Computed values

- MnFe intermetallic [P4/mmm]: RPA@r2SCAN (remark: doubtful) mixing energy relative to Fe and Mn in the Fm$\bar{3}$m structure -12.37 meV atom⁻¹
- Mn$_3$Fe intermetallic [Pm$\bar{3}$m]: MEAM (force field) mixing energy relative to Fe and Mn in the Fm$\bar{3}$m structure -15.19 meV atom⁻¹
- MnFe$_3$ intermetallic [Pm$\bar{3}$m]: RPA@r2SCAN (remark: doubtful) mixing energy relative to Fe and Mn in the Fm$\bar{3}$m structure -4.795 meV atom⁻¹